anatase (TiO₂), Fe_Ti, charge 0, spin 2, about D2d symmetry, nucleus: Ti with 6 O at 1.89 to 2.01 Å, 3.78 Å from the atom with the most spin, mean of 4 alike by DD-PBE0 on HSE06 geometries (remark: hardly checked against measurements for such a metal) -> isotropic ⁴⁷Ti hyperfine coupling a -0.43 MHz, axial ⁴⁷Ti hyperfine coupling b (A∥ = a + 2b) -0.18 MHz
gaseous Hacac, 10 Pa in 100 Pa of N2, Hacac: acetylacetone (enol) by unimolecular rate theory on ωB97M-V//PBE0-D3(BJ) (remark: this method missed its lab check on main-group rates; faster routes may be missing) -> log10 of an upper bound on the total one-step unimolecular decomposition rate in s⁻¹ (100 °C) -34.2, log10 of an upper bound on the total one-step unimolecular decomposition rate in s⁻¹ (200 °C) -23.0, log10 of an upper bound on the total one-step unimolecular decomposition rate in s⁻¹ (300 °C) -15.7, log10 of an upper bound on the total one-step unimolecular decomposition rate in s⁻¹ (400 °C) -10.6, temperature at which an upper bound on the total one-step unimolecular decomposition rate reaches 0.01 s⁻¹ 680 °C
InGaZnO₄ (amorphous), reaction Zn-O + H2O → Zn-OH + H-O of one molecule with one Zn-O bond, for one 1.89 Å bond chosen as representative, with 4 O around the Zn under attack and 2 Ga plus 1 Zn around the leaving O, at 114° and 128° to the bond by rev-vdW-DF2 on r2SCAN+rVV10 geometries (remark: barely checked against measurements; a learned potential made the glass; other bonds change too; probably about 0.2 eV too low, to judge by coupled cluster on molecules; the search is unsure in glasses with a metal; includes the molecule's move from another atom, where it may react more easily; the attacked bond doesn't fully break) -> activation barrier (from the molecule's lowest state beside the bond) 1.14 eV
the reaction SiH2I2* → SiHI2* + H* on Si-terminated NiSi2(111) by harmonic transition-state theory on rev-vdW-DF2 (remark: this method missed its lab check on barriers) -> log10 of the forward rate constant in s⁻¹ (200 °C) 7.0, log10 of the forward rate constant in s⁻¹ (300 °C) 8.0, log10 of the forward rate constant in s⁻¹ (400 °C) 8.8, log10 of the backward rate constant in s⁻¹ (300 °C, per site at unit coverages) 0.5, log10 of the reaction probability per collision from the gas (300 °C) -4.4
CaPtP (space group No. 26), r2SCAN-relaxed structure, a < c < b by DFT-PBEsol (remark: it has a gap, or nearly one, in some functional, so may be no metal) -> product ρλ of resistivity and mean free path (constant mean free path, along a) 110 ×10⁻¹⁶ Ω m², product ρλ of resistivity and mean free path (constant mean free path, along b) 131 ×10⁻¹⁶ Ω m², product ρλ of resistivity and mean free path (constant mean free path, along c) 227 ×10⁻¹⁶ Ω m², product ρλ of resistivity and mean free path (constant mean free path, from the conductivity's mean over directions) 142 ×10⁻¹⁶ Ω m²
clean CoSi₂(111) surface with Si–Co–Si trilayer termination, surface Si atom (bonded to 3 Co and 2 Si, and to S of the adsorbate; level with the adsorbate-free surface's top heavy atom) beside intact adsorbed COS, 0.91 nm⁻² coverage by r2SCAN ΔSCF on r2SCAN+rVV10 geometries (remark: its lab check passed, but had no case like this; at best metastable, as a reacted form is lower) -> core-level Si 2p3/2 binding energy (from the Fermi level, calibrated to one measured line) 99.46 eV, core-level Si 2p3/2 binding-energy shift (relative to the substrate's own line) 0.07 eV, initial-state part of the Si 2p3/2 shift (relative to the substrate's own line) 0.12 eV, final-state (screening) part of the Si 2p3/2 shift (relative to the substrate's own line) -0.05 eV
trimethylaluminium on clean InAs(110), molecularly adsorbed at 0.64 per nm² by RPBE-D3//r2SCAN+rVV10 (remark: the same calculation in r2SCAN+rVV10 missed its lab check) -> adsorption energy (against half a free Al2Me6 molecule) -0.56 eV
free-standing (011) slab of antipolar orthorhombic (Pbca) Hf₀.₅Zr₀.₅O₂ with 3 cation layers, pristine surface, alternating planes of hafnium and zirconium, indexed using lattice parameters 10.0, 5.2 and 5.1 Å by r2SCAN+rVV10 (remark: not checked against measurements; the film left that phase as it relaxed, and what it became depends on the search) -> spacing between cation layers 1 and 2 (counted from the face with the higher vacuum level) 1.476 Å, spacing between cation layers 2 and 3 (counted from the face with the higher vacuum level) 1.800 Å